Computed values

LaBiOS₂(001) surface [P2₁/m] | r²SCAN+D4 | valence band maximum below the vacuum level: 5.36 eV
ordered CsCaSb₀.₅As₀.₅ [Pmma] | the study of doping limits (r²SCAN+rVV10, against HSE06's band edges) | n-type Fermi-level pinning position below the conduction band edge: -0.42 eV
ordered Ge₀.₈₇₅Si₀.₁₂₅O₂ [Fmmm] | r2SCAN | self-trapped hole (STH) binding energy: 0.26 eV | hole polaron level depth (ε_pol − E_VBM): 1.16 eV
cubic Y2O3 [Ia-3], F on O's site | the study of a defect in HSE06 (with r²SCAN's lattice and size correction) | ionisation energy of the F donor (E_CBM − E_D) from HSE06: 0.59 eV | HSE06 defect acceptor level above the VBM: 5.64 eV | HSE06-calculated depth ΔE of the deepest defect level from the closer of E_c and E_v: 0.59 eV